r2SCAN+rVV10 gives Eu2Y (I4/mmm) a magnetic moment of 0.0 μB/atom. DFT (r2SCAN) gives Ag13Ga2 (P-1) a magnetic moment of 0.0 μB/atom. r2SCAN+rVV10 gives Ca3VN3 (Cmcm) a magnetic moment of 0.0 μB/atom. DFT (r2SCAN) gives KU3O9 (P6/mmm) (remark: the magnetic order is undecided) a magnetic moment of 0.1 μB/atom. DFT (r2SCAN) gives CrTi7O8(SO4)8 (P1) (remark: the magnetic order is undecided) a magnetic moment of 0.0 μB/atom. vdW-DF-cx predicts that Bi2Ge2S5 (P-3m1) has a magnetic moment of 0.0 μB/atom. r2SCAN+rVV10 gives BaPbSi2O6 (P21) a magnetic moment of 0.0 μB/atom. r2SCAN+rVV10 predicts that Hg3Cd8MoTe12 (P1) (remark: the magnetic order is undecided) has a magnetic moment of 0.0 μB/atom. DFT (r2SCAN) predicts that Sc6RhTe2 (P-62m) (remark: the magnetic order is undecided) has a magnetic moment of 0.1 μB/atom. r2SCAN+rVV10 gives In2V2O7 (C2/m) a magnetic moment of 0.0 μB/atom. DFT (r2SCAN) predicts that TlLaP2Se6 (P21/c) has a magnetic moment of 0.0 μB/atom. DFT (r2SCAN) gives Sc2GeS4 (Pnma) a magnetic moment of 0.0 μB/atom. r2SCAN+rVV10 gives InAs2Te (P4/mmm) a magnetic moment of 0.0 μB/atom. DFT (r2SCAN) gives Ti6PtSn (Pm-3) (remark: the magnetic order is undecided) a magnetic moment of 0.1 μB/atom. r2SCAN+rVV10 predicts that TaV3Se8 (P-6m2) (remark: the magnetic order is undecided) has a magnetic moment of 0.1 μB/atom. r2SCANh predicts that Cd12Zn4SeS15 (R3m) has a magnetic moment of 0.0 μB/atom. r2SCAN+D4 predicts that chalcopyrite ZnSiAs2 has a magnetic moment of 0.0 μB/atom. r2SCAN+rVV10 predicts that Hf3C2O (C2/m) has a magnetic moment of 0.0 μB/atom. DFT (PBEsol) predicts that Y4ZrSi3 (P-31m) has a magnetic moment of 0.0 μB/atom. DFT (r2SCAN) gives TlCaF3 (R3m) a magnetic moment of 0.0 μB/atom. r2SCAN+rVV10 predicts that Ca3Au3In (Pnma) has a magnetic moment of 0.0 μB/atom. DFT (r2SCAN) predicts that RuPb (P2_13) (remark: the magnetic order is undecided) has a magnetic moment of 0.1 μB/atom. revTPSS gives ZrTi5N4 (C2/m) a magnetic moment of 0.0 μB/atom. DFT (PBEsol) predicts that Ho8CoCu8Pb7 (Fmm2) (remark: 4f moments left out) has a magnetic moment of 0.0 μB/atom.